WMo2Cr in P4/mmm | r2SCAN+rVV10 (remark: doubtful) | density of states N(E) averaged over approximately EF ± 0.2 eV 0.508 states/eV per atom | Fermi velocity averaged over the Fermi surface 4.477 10⁵ m/s